DFT results

1. YSc₃C₂ in R3̄m, no. 166: PBEsol mean atomic volume 18.6 Å^3/atom
2. ordered Mg₀.₂₅Hg₀.₇₅Te in P4̄m2, no. 115: WC mean atomic volume 34.5 Å^3/atom